Simulation summary

Task: estimate the HSE06 result for rhombohedral Zn2RhAl3 (space group R-3m) (at 10 GPa).
Answer: elastic constant C33 312.5 GPa, elastic constant C44 79.23 GPa, Poisson's ratio (Hill average) 0.297, longitudinal speed of sound in a polycrystal 6.303 km/s, transverse speed of sound in a polycrystal 3.386 km/s and elastic Debye temperature 462.3 K

Task: estimate the HSE06 result for monoclinic Tl2Cu2ZrSe4 (space group C2/m).
Answer: lattice constant a 14.43 Å, lattice constant b 3.939 Å, lattice constant c 7.963 Å, density 7.310 g/cm³, mean distance to the nearest neighbour 2.648 Å and β of the conventional cell 108.9 °